KZn(HSO4)(SO4)·2H2O (P1, no. 1); r²SCAN; enthalpy of formation: -1.45 eV atom⁻¹